1. Ti12Ga3Ge (Pmmm, #47): r²SCAN (remark: the magnetic order is undecided) magnetic moment 0.08 Bohr magnetons per atom
2. LuRhO3 (Pnma): r²SCAN magnetic moment 0.00 Bohr magnetons per atom
3. Cu2HgGeTe2S2 (C2): r²SCAN magnetic moment 0.00 Bohr magnetons per atom
4. CdZn2Se3 (Imm2, #44): r2SCAN+rVV10 magnetic moment 0.00 Bohr magnetons per atom
5. Ga2Se5 (C2/m): r2SCAN+rVV10 magnetic moment 0.00 Bohr magnetons per atom
6. Ti7NbV16O32 (I-42m): r2SCAN+U magnetic moment 0.02 Bohr magnetons per atom
7. Cs3EuCu4(SO4)8 (P1, #1): r2SCAN+U magnetic moment 0.29 Bohr magnetons per atom
8. YIn5 (Cmmm, #65): r²SCAN magnetic moment 0.00 Bohr magnetons per atom